Simulation summary

Crystal; Symmetry; Functional; Electron m* at 17° relative to the a axis [mₑ]; Effective mass of electrons at an angle of 17° to the normal of the ab plane [mₑ]; m_e* along b [mₑ]
monoclinic CaLaO₂(O₂); Cm, No. 8; r²SCAN; 2.1; 2.8; 5.5